Computed values

* InGa7P5As3 (space group Pm), neutral O interstitial, 32-atom cell, from the pure elements: r2SCAN+D4 defect formation energy -1.1 eV
* β-cristobalite silica (space group I$\bar{4}$2d), Bi$_{\mathrm{Si}}$ defect, 25% Bi substitution: DFT (PBEsol) total spin moment per cell 1 Bohr magnetons, largest atomic spin magnetic moment 0.265 Bohr magnetons
* Mg$_4$La$_4$Bi$_3$SbO$_2$ (space group Amm2): DFT (r2SCAN) enthalpy of formation -1.4 eV per atom
* titanium molybdenum silicide Ti$_2$Mo$_3$Si$_3$ (space group C2/c), Mn$_{\mathrm{Ti}}$ defect, 1 in every 8 substituted: hybrid DFT (HSE06) (remark: doubtful: it includes the strain energy of another functional's geometry) substitution energy 1.6 eV
* wurtzite zinc sulfide (space group P6$_3$mc), Nb$_{\mathrm{Zn}}$ defect, 1 in every 18 substituted: hybrid DFT (HSE06) calculated largest energy gap near the Fermi level 1.501 eV, calculated energy of the lowest unoccupied state relative to the highest occupied state 0.365 eV, total spin moment per cell 3 Bohr magnetons, largest atomic spin magnetic moment 1.904 Bohr magnetons; vs experiment: undoped ZnS (2H, P63mc): band gap = 3.91 eV (2 K, gap at Gamma)
* titanium niobium aluminum nitride TiNbAlN (space group P$\bar{6}$m2), neutral Nb$_{\mathrm{Al}}$ defect (next to 6 Al and 6 Ti), 32-atom supercell, referenced to the pure elements: hybrid DFT (HSE06) (remark: doubtful: it includes the strain energy of another functional's geometry) defect formation energy 0.8 eV
* Sc$_4$CuC$_2$Sb (space group P$\bar{6}$m2), Ge$_{\mathrm{Sb}}$ defect, 1 in every 4 substituted: hybrid DFT (HSE06) (remark: doubtful: the cells may differ in a second way, such as a distortion that only some of them made, so their differences needn't come from the stated change) N(E) within ~0.4 eV of E$_F$ 0.409 states/eV per atom
* Hg$_2$GeSiP$_4$ (space group I$\bar{4}$): DFT (r2SCAN) enthalpy of formation -0.1 eV per atom
* Lu5Tl3 (space group P63/mcm), neutral O interstitial, 32-atom cell: DFT (PBEsol) N(E) within ~0.4 eV of E$_F$ 0.871 states/eV per atom
* potassium rhodium telluride KRhTe$_2$ (space group R3m), (11$\bar{2}$0) slab, 10.2 Å thick: DFT (r2SCAN) specific surface energy 0.5 J/m2
* intermetallic ScZrNi$_2$ (space group Fm$\bar{3}$m), (110) slab, 8.9 Å thick: DFT (PBEsol) N(E) within ~0.2 eV of E$_F$ 0.909 states/eV per atom
* intermetallic Fe$_4$PdNi$_5$ (space group Pmmm), neutral V$_{\mathrm{Fe}}$ defect (next to 3 Fe, 8 Ni and 1 Pd), 40-atom supercell: DFT (PBEsol) N(E) within ~0.4 eV of E$_F$ 0.934 states/eV per atom, spin polarization ratio near the Fermi energy -38.91 %, total spin moment per cell 53.48 Bohr magnetons, largest atomic spin magnetic moment 2.849 Bohr magnetons
* Fe12ZnInGe2 (space group I4/mmm): SevenNet-l3i5 (machine-learned potential) Hill-averaged shear modulus G$_H$ 47.36 GPa, modulus of elasticity (Hill average) 130.7 GPa, highest Gamma-point phonon wavenumber of the calculated cell 274.9 cm⁻¹, mixing enthalpy with respect to P4/mmm Fe$_6$ZnGe and P4/mmm Fe$_6$InGe 10.39 meV/atom, ν (Hill average) 0.379, aggregate compressional wave velocity V$_P$ 5.438 km/s
* lanthanum zinc oxide La$_2$ZnO$_4$ (space group C2/m), S$_{\mathrm{O}}$ defect (site 4 of 4), 4.17% S substitution: hybrid DFT (HSE06) a 14.11 Å, b-axis lattice constant 3.823 Å, c lattice constant 9.997 Å, avg. dopant–NN distance 2.225 Å, ΔV/V (per-atom volumes) 1.601 %
* potassium silver vanadium selenide K$_2$AgVSe$_4$ (space group Fddd), (100) slab, 7.3 Å thick: HISS (remark: doubtful) conduction band minimum below the vacuum level 3.7 eV
* CoZnSn, (100) film, about 10 Å thick (on the ordered crystal's own axes): hybrid DFT (HSE06) (remark: doubtful: a missing or small moment may come from starting with too little spin, or none) N(E) within ~0.2 eV of E$_F$ 0.299 states/eV per atom